DFT results

According to SevenNet-0 (machine-learned potential), CGe₇ (space group Pmm2) (remark: doubtful: it relaxed to a cell whose proportions differ from the given one's by over 8%) has a shear modulus (Hill average) of 19.87 GPa, a Young's modulus (Hill average) of 53.37 GPa, a Poisson's ratio (Hill average) of 0.343, a Vickers hardness (empirical estimate) of 3.000 GPa, a longitudinal speed of sound in a polycrystal of 3.900 km/s and a transverse speed of sound in a polycrystal of 1.906 km/s.

According to evGW@r²SCAN, LiNaO₄SiSr (space group I-4) has a theoretical band gap of 8.24 eV.

At the r²SCAN+rVV10 level, GeNi₇ (space group Fm-3m) (+1.2% (001) biaxial strain) shows a density of states within about 0.2 eV of the Fermi level of 0.889 states/eV per atom, a spin polarisation near the Fermi level of -61.94 %, a largest spin moment on one atom of 0.853 μB, an energy relative to the unstrained cell of 2.562 meV/atom and a mean in-plane stress, positive in tension of 3.120 GPa.

At the HSE06+D3 level, NO₂ (space group P-1) (4 GPa) shows a lattice constant a of 3.775 Å, a lattice constant b of 3.736 Å, a lattice constant c of 4.878 Å, a density of 2.329 g/cm³, a mean distance to the nearest neighbour of 1.187 Å and a shortest distance from O to its first shell of neighbours of 1.186 Å. When NO2 (solid, Im-3) at ambient pressure is measured, the density is 1.979 g/cm³ (78 K).

At the BLYP level, As₂Mg₂Y (space group P-3m1) shows a volume of 23.6 Å³ per atom.

At the PET-OMat-S (machine-learned potential) level, HgS₃Zn₂ (space group C2) shows a formation energy of -0.45 eV per atom.

According to DFT-PBEsol, TaNb2Co6Cu3 (space group Immm) has a density of states within about 0.4 eV of the Fermi level of 0.576 states/eV per atom, a shear modulus (Hill average) of 58.99 GPa, a Young's modulus (Hill average) of 163.4 GPa, a highest zone-centre vibration of the computed cell of 266.5 cm⁻¹, an energy of mixing from NbCo2Cu and TaCo2Cu in the Fm-3m structure of 0.074 meV/atom and a Poisson's ratio (Hill average) of 0.385.

At the DFT-HSE06 level, Be₂CdSe₄Zn (space group Amm2) shows a theoretical band gap of 2.84 eV.

At the DFT-PBEsol level, Br₄Cs₂Pd (space group I4/mmm) (fixed Rb₂PdBr₄ cell) shows a lowest optical phonon at the zone centre (negative if imaginary) of 11.07 cm⁻¹, a mean electronic relative permittivity of 3.298 and a long-wavelength refractive index (mean over directions) of 1.816.

According to PET-OMAD-S (machine-learned potential), beta-Mg₂Si has a formation energy of -0.16 eV per atom. Experiment gives it a formation enthalpy of -63.59 kJ/mol, or -0.2197 eV/atom (cubic).

According to rVV10, Bi₂Ga₅PSb₂ (space group R3m) has a density of states within about 0.2 eV of the Fermi level of 0.098 states/eV per atom.

According to DFT-r2SCAN, Ta4Nb4MnFe (space group Cmmm) has a lowest optical phonon at the zone centre (negative if imaginary) of 76.34 cm⁻¹.

At the DFT-PBEsol level, NSiTi₂ (space group R3m) shows a formation energy of -1.35 eV per atom.

At the PET-OMAD-S (machine-learned potential) level, RuRh (space group P-6m2) (remark: without LO-TO splitting) shows a highest zone-center phonon frequency of 250 cm⁻¹.

At the PBEsol+DMFT level, ErFe₂Si₂ (space group I4/mmm) (+1% (001) biaxial strain) shows a largest lasting moment of a d shell in the paramagnet of 0.355 μB, a largest instantaneous moment of a d shell of 1.708 μB and a mass enhancement of the quasiparticles of 1.416.

According to DFT-r2SCAN, CsIrTe₂ (space group R-3m) has a theoretical band gap of 1.13 eV.